SiC$_3$ (P-4m2, no. 115) was studied in PET-OMat-S (machine-learned potential) (remark: doubtful: the cell and its end members may not have kept one structure), where its mixing energy relative to Si and C in the Fd-3m structure equals 419.1 meV/atom.

Within DFT-PBEsol, Si$_3$C$_5$ (P-43m, no. 215) (remark: doubtful) is found to have a mixing energy relative to Si and C in the Fd-3m structure of 151.8 meV/atom.